* InGaAs (12.5% In)/Al$_{0.0625}$Ga$_{0.9375}$As$_{0.625}$P$_{0.375}$ heterojunction (substrate: GaAs(001)): HSE06 + SOC CBM of Al$_{0.0625}$Ga$_{0.9375}$As$_{0.625}$P$_{0.375}$ relative to In$_{0.125}$Ga$_{0.875}$As 0.374 eV, VBM of In$_{0.125}$Ga$_{0.875}$As relative to Al$_{0.0625}$Ga$_{0.9375}$As$_{0.625}$P$_{0.375}$ 0.206 eV, calculated E$_{g}$(In$_{0.125}$Ga$_{0.875}$As) 1.09 eV, calculated E$_{g}$(Al$_{0.0625}$Ga$_{0.9375}$As$_{0.625}$P$_{0.375}$) 1.67 eV
* PbHfO$_{3}$/Sr$_{0.5}$Pb$_{0.5}$HfO$_{3}$ heterojunction (substrate: Ba$_{0.5}$Ca$_{0.5}$HfO$_{3}$(001)): a dielectric-dependent hybrid + SOC (remark: this method failed a lab check: barrier for electrons) CBM of Sr$_{0.5}$Pb$_{0.5}$HfO$_{3}$ relative to PbHfO$_{3}$ 0.709 eV
* GaAsSb (37.5% Sb)/Al$_{0.75}$Ga$_{0.25}$As$_{0.6875}$Sb$_{0.3125}$ heterojunction (substrate: GaAs(001)): HSE06 + SOC CBM of Al$_{0.75}$Ga$_{0.25}$As$_{0.6875}$Sb$_{0.3125}$ relative to GaAs$_{0.625}$Sb$_{0.375}$ 0.0581 eV, VBM of GaAs$_{0.625}$Sb$_{0.375}$ relative to Al$_{0.75}$Ga$_{0.25}$As$_{0.6875}$Sb$_{0.3125}$ 0.422 eV, calculated E$_{g}$(GaAs$_{0.625}$Sb$_{0.375}$) 0.859 eV, calculated E$_{g}$(Al$_{0.75}$Ga$_{0.25}$As$_{0.6875}$Sb$_{0.3125}$) 1.34 eV
* β-(Al$_{0.375}$Ga$_{0.625}$)$_{2}$O$_{3}$/β-(In$_{0.125}$Ga$_{0.875}$)$_{2}$O$_{3}$ heterojunction (substrate: β-Ga$_{2}$O$_{3}$(001)): a dielectric-dependent hybrid + SOC CBM of β-(In0.125Ga0.875)2O3 relative to β-(Al0.375Ga0.625)2O3 -0.815 eV, calculated E$_{g}$(β-(Al0.375Ga0.625)2O3) 5.71 eV, calculated E$_{g}$(β-(In0.125Ga0.875)2O3) 4.86 eV
* GaSb/In$_{0.8125}$Al$_{0.0625}$Ga$_{0.125}$As heterojunction (substrate: InAs(001)): HSE06 + SOC CBM of In$_{0.8125}$Al$_{0.0625}$Ga$_{0.125}$As relative to GaSb -0.829 eV, VBM of GaSb relative to In$_{0.8125}$Al$_{0.0625}$Ga$_{0.125}$As 0.579 eV, calculated E$_{g}$(GaSb) 0.610 eV, calculated E$_{g}$(In$_{0.8125}$Al$_{0.0625}$Ga$_{0.125}$As) 0.360 eV
* Si0.09375Ge0.90625/Hg0.3125Zn0.6875S0.0625Se0.9375 on Ge(110): HSE06 + SOC (remark: this method failed a lab check: barrier for electrons) CBM of Hg$_{0.3125}$Zn$_{0.6875}$S$_{0.0625}$Se$_{0.9375}$ relative to Si$_{0.09375}$Ge$_{0.90625}$ -0.431 eV
* β-Al1.5In0.25Ga0.25O3/β-Al0.5Ga1.5O3 on β-Al0.5Ga1.5O3(−201): a dielectric-dependent hybrid + SOC CBM of β-Al$_{0.5}$Ga$_{1.5}$O$_{3}$ relative to β-Al$_{1.5}$In$_{0.25}$Ga$_{0.25}$O$_{3}$ -0.672 eV, calculated E$_{g}$(β-Al$_{1.5}$In$_{0.25}$Ga$_{0.25}$O$_{3}$) 6.34 eV, calculated E$_{g}$(β-Al$_{0.5}$Ga$_{1.5}$O$_{3}$) 5.55 eV
* AlGaSb (37.5% Al)/AlSb heterojunction (substrate: AlSb(001)): HSE06 + SOC CBM of AlSb relative to Al$_{0.375}$Ga$_{0.625}$Sb 0.251 eV, VBM of Al$_{0.375}$Ga$_{0.625}$Sb relative to AlSb 0.321 eV, calculated E$_{g}$(Al$_{0.375}$Ga$_{0.625}$Sb) 0.971 eV, calculated E$_{g}$(AlSb) 1.54 eV
* ZnCdTe (31.25% Zn)/MgTe heterojunction (substrate: Zn$_{0.375}$Cd$_{0.625}$Te(001)): HSE06 + SOC CBM of MgTe relative to Zn$_{0.3125}$Cd$_{0.6875}$Te 0.877 eV, VBM of Zn$_{0.3125}$Cd$_{0.6875}$Te relative to MgTe 0.740 eV, calculated E$_{g}$(Zn$_{0.3125}$Cd$_{0.6875}$Te) 1.40 eV, calculated E$_{g}$(MgTe) 3.02 eV
* In$_{0.25}$Al$_{0.125}$Ga$_{0.625}$As/InAsP (25% P) heterojunction (substrate: InP(001)): HSE06 + SOC CBM of InAs$_{0.75}$P$_{0.25}$ relative to In$_{0.25}$Al$_{0.125}$Ga$_{0.625}$As -0.248 eV, VBM of In$_{0.25}$Al$_{0.125}$Ga$_{0.625}$As relative to InAs$_{0.75}$P$_{0.25}$ 0.0128 eV, calculated E$_{g}$(In$_{0.25}$Al$_{0.125}$Ga$_{0.625}$As) 0.805 eV, calculated E$_{g}$(InAs$_{0.75}$P$_{0.25}$) 0.570 eV
* In$_{0.1875}$Al$_{0.5}$Ga$_{0.3125}$P/Al$_{0.875}$Ga$_{0.125}$As$_{0.5625}$P$_{0.4375}$ heterojunction (substrate: GaAs$_{0.875}$Sb$_{0.125}$(001)): HSE06 + SOC CBM of Al$_{0.875}$Ga$_{0.125}$As$_{0.5625}$P$_{0.4375}$ relative to In$_{0.1875}$Al$_{0.5}$Ga$_{0.3125}$P -0.0196 eV, VBM of In$_{0.1875}$Al$_{0.5}$Ga$_{0.3125}$P relative to Al$_{0.875}$Ga$_{0.125}$As$_{0.5625}$P$_{0.4375}$ -0.0332 eV, calculated E$_{g}$(In$_{0.1875}$Al$_{0.5}$Ga$_{0.3125}$P) 1.86 eV, calculated E$_{g}$(Al$_{0.875}$Ga$_{0.125}$As$_{0.5625}$P$_{0.4375}$) 1.81 eV
* ZnCdSe (18.75% Zn)/Zn$_{0.375}$Cd$_{0.25}$Mg$_{0.375}$Se$_{0.8125}$Te$_{0.1875}$ heterojunction (substrate: InP(001)): HSE06 + SOC CBM of Zn$_{0.375}$Cd$_{0.25}$Mg$_{0.375}$Se$_{0.8125}$Te$_{0.1875}$ relative to Zn$_{0.1875}$Cd$_{0.8125}$Se 0.625 eV, VBM of Zn$_{0.1875}$Cd$_{0.8125}$Se relative to Zn$_{0.375}$Cd$_{0.25}$Mg$_{0.375}$Se$_{0.8125}$Te$_{0.1875}$ -0.0371 eV, calculated E$_{g}$(Zn$_{0.1875}$Cd$_{0.8125}$Se) 1.46 eV, calculated E$_{g}$(Zn$_{0.375}$Cd$_{0.25}$Mg$_{0.375}$Se$_{0.8125}$Te$_{0.1875}$) 2.05 eV
* ZnCdS (6.25% Zn)/In$_{0.9375}$Ga$_{0.0625}$As$_{0.875}$P$_{0.125}$ heterojunction (substrate: Hg$_{0.5}$Cd$_{0.5}$S(110)): HSE06 + SOC (remark: this method failed a lab check: barrier for electrons) CBM of In$_{0.9375}$Ga$_{0.0625}$As$_{0.875}$P$_{0.125}$ relative to Zn$_{0.0625}$Cd$_{0.9375}$S -0.127 eV
* β-Ga2O3/β-Al0.75Ga1.25O3 on β-Ga2O3(010): a dielectric-dependent hybrid + SOC CBM of β-Al$_{0.75}$Ga$_{1.25}$O$_{3}$ relative to β-Ga$_{2}$O$_{3}$ 0.748 eV, calculated E$_{g}$(β-Ga$_{2}$O$_{3}$) 5.04 eV, calculated E$_{g}$(β-Al$_{0.75}$Ga$_{1.25}$O$_{3}$) 5.78 eV
* In$_{0.25}$Al$_{0.1875}$Ga$_{0.5625}$As/AlAs heterojunction (substrate: GaAs(001)): HSE06 + SOC CBM of AlAs relative to In$_{0.25}$Al$_{0.1875}$Ga$_{0.5625}$As 0.138 eV, VBM of In$_{0.25}$Al$_{0.1875}$Ga$_{0.5625}$As relative to AlAs 0.569 eV, calculated E$_{g}$(In$_{0.25}$Al$_{0.1875}$Ga$_{0.5625}$As) 1.26 eV, calculated E$_{g}$(AlAs) 1.97 eV
* PbZr0.75Ti0.25O3/SrZr0.75Ti0.25O3 on PbZr0.75Ti0.25O3(001): a dielectric-dependent hybrid + SOC (remark: this method failed a lab check: barrier for electrons) CBM of SrZr$_{0.75}$Ti$_{0.25}$O$_{3}$ relative to PbZr$_{0.75}$Ti$_{0.25}$O$_{3}$ 0.379 eV
* MgS0.5625Se0.4375/ZnS0.4375Se0.5625 on ZnSe(001): HSE06 + SOC CBM of ZnS$_{0.4375}$Se$_{0.5625}$ relative to MgS$_{0.5625}$Se$_{0.4375}$ -0.423 eV, VBM of MgS$_{0.5625}$Se$_{0.4375}$ relative to ZnS$_{0.4375}$Se$_{0.5625}$ -0.868 eV, calculated E$_{g}$(MgS$_{0.5625}$Se$_{0.4375}$) 3.84 eV, calculated E$_{g}$(ZnS$_{0.4375}$Se$_{0.5625}$) 2.55 eV
* ZnSe0.75Te0.25/MgS on GaAs(001): HSE06 + SOC CBM of MgS relative to ZnSe$_{0.75}$Te$_{0.25}$ 0.481 eV, VBM of ZnSe$_{0.75}$Te$_{0.25}$ relative to MgS 2.12 eV, calculated E$_{g}$(ZnSe$_{0.75}$Te$_{0.25}$) 1.93 eV, calculated E$_{g}$(MgS) 4.53 eV
* In0.5Ga0.5P/In0.875Al0.0625Ga0.0625P on GaAs(001): HSE06 + SOC CBM of In$_{0.875}$Al$_{0.0625}$Ga$_{0.0625}$P relative to In$_{0.5}$Ga$_{0.5}$P -0.243 eV, VBM of In$_{0.5}$Ga$_{0.5}$P relative to In$_{0.875}$Al$_{0.0625}$Ga$_{0.0625}$P -0.107 eV, calculated E$_{g}$(In$_{0.5}$Ga$_{0.5}$P) 1.94 eV, calculated E$_{g}$(In$_{0.875}$Al$_{0.0625}$Ga$_{0.0625}$P) 1.59 eV
* AlSb/In$_{0.625}$Ga$_{0.375}$As$_{0.4375}$Sb$_{0.5625}$ heterojunction (substrate: AlSb(001)): HSE06 + SOC CBM of In$_{0.625}$Ga$_{0.375}$As$_{0.4375}$Sb$_{0.5625}$ relative to AlSb -1.15 eV, VBM of AlSb relative to In$_{0.625}$Ga$_{0.375}$As$_{0.4375}$Sb$_{0.5625}$ -0.255 eV, calculated E$_{g}$(AlSb) 1.54 eV, calculated E$_{g}$(In$_{0.625}$Ga$_{0.375}$As$_{0.4375}$Sb$_{0.5625}$) 0.141 eV
* Ge/SiGe (93.75% Ge) heterojunction (substrate: Si$_{0.25}$Ge$_{0.75}$(110)): HSE06 + SOC CBM of Si$_{0.0625}$Ge$_{0.9375}$ relative to Ge 0.0200 eV, VBM of Ge relative to Si$_{0.0625}$Ge$_{0.9375}$ 0.0629 eV, calculated E$_{g}$(Ge) 0.646 eV, calculated E$_{g}$(Si$_{0.0625}$Ge$_{0.9375}$) 0.729 eV
* InP/In$_{0.5}$Ga$_{0.5}$As$_{0.8125}$P$_{0.0625}$Sb$_{0.125}$ heterojunction (substrate: InP(001)): HSE06 + SOC CBM of In$_{0.5}$Ga$_{0.5}$As$_{0.8125}$P$_{0.0625}$Sb$_{0.125}$ relative to InP -0.305 eV, VBM of InP relative to In$_{0.5}$Ga$_{0.5}$As$_{0.8125}$P$_{0.0625}$Sb$_{0.125}$ -0.585 eV, calculated E$_{g}$(InP) 1.38 eV, calculated E$_{g}$(In$_{0.5}$Ga$_{0.5}$As$_{0.8125}$P$_{0.0625}$Sb$_{0.125}$) 0.494 eV
* GaSb/Hg$_{0.0625}$Zn$_{0.9375}$Se$_{0.125}$Te$_{0.875}$ heterojunction (substrate: GaSb(110)): HSE06 + SOC (remark: this method failed a lab check: barrier for electrons) CBM of Hg$_{0.0625}$Zn$_{0.9375}$Se$_{0.125}$Te$_{0.875}$ relative to GaSb 0.276 eV
* InGaAs (25% In)/GaPSb (50% Sb) heterojunction (substrate: In$_{0.25}$Ga$_{0.75}$As(001)): HSE06 + SOC CBM of GaP$_{0.5}$Sb$_{0.5}$ relative to In$_{0.25}$Ga$_{0.75}$As 0.668 eV, VBM of In$_{0.25}$Ga$_{0.75}$As relative to GaP$_{0.5}$Sb$_{0.5}$ -0.240 eV, calculated E$_{g}$(In$_{0.25}$Ga$_{0.75}$As) 0.883 eV, calculated E$_{g}$(GaP$_{0.5}$Sb$_{0.5}$) 1.31 eV